| Compound | Space group | System | Theory | Remark | Result |
|---|---|---|---|---|---|
| Sc$_{2}$InGa$_{2}$N$_{5}$ | R-3m, #166 | Sc$_\text{Ga}^{0}$, supercell size: 40 atoms | OFR2 | - | theoretical max. energy gap near E$_{F}$ 1.060 eV; theoretical ε(lowest unoccupied) − ε(highest occupied) 1.060 eV |
| NaTlO$_{2}$ | P6$_{3}$/mmc, #194 | Hg$_\text{Na}$, 1 out of 8 | HSE06 | - | theoretical max. energy gap near E$_{F}$ 0.759 eV; theoretical ε(lowest unoccupied) − ε(highest occupied) 0.000 eV |
| In$_{4}$ClI$_{3}$ | Cmmm, #65 | Zn$_\text{In}$ (next to 1 Cl and 5 I), 1 out of 16 | DD-r2SCANH | doubtful: the cells may differ in a second way, such as a distortion that only some of them made, so their differences needn't come from the stated change | theoretical max. energy gap near E$_{F}$ 1.330 eV; theoretical ε(lowest unoccupied) − ε(highest occupied) 1.330 eV |
| Zr$_{3}$S$_{4}$Se$_{2}$ | P-3m1, #164 | - | DD-r2SCANH | - | theoretical max. energy gap near E$_{F}$ 1.458 eV; theoretical ε(lowest unoccupied) − ε(highest occupied) 1.458 eV |
| MgZn$_{5}$S$_{5}$Se | Cm, #8 | Va$_\text{S}^{0}$ (site 4 of 5), supercell size: 36 atoms | LDA | - | theoretical max. energy gap near E$_{F}$ 2.075 eV; theoretical ε(lowest unoccupied) − ε(highest occupied) 2.075 eV |
| alpha-uranium tetrafluoride oxide | - | - | HSE06 | - | theoretical max. energy gap near E$_{F}$ 4.935 eV; theoretical ε(lowest unoccupied) − ε(highest occupied) 4.935 eV |
| YSc$_{2}$In$_{3}$N$_{6}$ | Pmm2, #25 | Sc$_\text{In}^{0}$ (site 3 of 3), supercell size: 24 atoms | rSCAN | - | theoretical max. energy gap near E$_{F}$ 1.562 eV; theoretical ε(lowest unoccupied) − ε(highest occupied) 1.562 eV |
| tetragonal silicon(IV) sulfide | - | Cr$_\text{Si}$, 1 out of 8 | HSE06 | doubtful | theoretical max. energy gap near E$_{F}$ 1.612 eV |